First-principles data

When Sn4SSe3 (C2/m) (-2.4% uniaxial strain along [001]) is calculated with LDA, the energy relative to the unstrained cell is 2.835 meV/atom and the uniaxial stress, positive in tension is -1.439 GPa.